Simulation summary

* Mo2SeTe3, two-dimensional crystal, uniaxial ε = +0.5% along the shortest lattice translation: DFT-PBE cell parameter a 3.504 angstrom, unit-cell parameter b 6.027 angstrom, mean nearest-neighbour distance 2.638 angstrom, thickness between the outermost atoms 3.683 angstrom, shortest Te–neighbor distance in the first coordination shell 2.721 angstrom, longest Te bond length in the first coordination shell 2.735 angstrom
* BiSb3Se4Te2, sheet: r2SCAN+rVV10 E_vac − E_VBM 5.83 eV
* Ba2ZrSnO6 (space group P4/mmm), +1.5% uniaxial strain along [001]: DFT-PBEsol static dielectric constant ε_0 36.7
* Pt2Pb7Sn (space group Cm), +1% biaxial strain in (001), no Poisson relaxation: DFT-PBEsol strain-induced change in total energy 2.211 meV per atom, mean in-plane stress σ_∥ (positive = tensile) 1.329 GPa
* Al4PAs3 (space group Cm): DFT-PBE minimum optical phonon frequency ω_min at the Γ point (imaginary modes negative) 77.24 cm-1, mean clamped-ion dielectric constant 9.176, mean long-wavelength refractive index 3.029
* HfWO5 (space group I4mm): DFT-r2SCAN cell parameter a 5.288 angstrom, lattice constant c 9.597 angstrom, theoretical density 5.473 g cm⁻³, mean nearest-neighbour distance 1.867 angstrom, longest O bond length in the first coordination shell 2.007 angstrom
* GeSiO4 (space group R-3m): DFT-PBE mean atomic volume 19.2 A^3/atom
* CaCd3Zn2O6 (space group P3m1): MACE-MPA-0 (machine-learned potential) E_f -1.54 eV per atom
* HfTaNb2C4 (space group P-6m2), uniaxial strain ∥ [0001]: -1.5%: DFT-PBE mean atomic volume 13.4 A^3/atom
* In3Ga2P3As2 (space group R3m), 3 GPa: B3LYP calculated E_g^dir 1.316 eV
* TaN (space group P63/mmc), biaxial ε_∥ = -1%, (11-20) plane: DFT-r2SCAN ε_zz (z normal to the (11-20) plane) 0.655 %
* rock-salt CaTe: revPBE static dielectric constant ε_0 13.6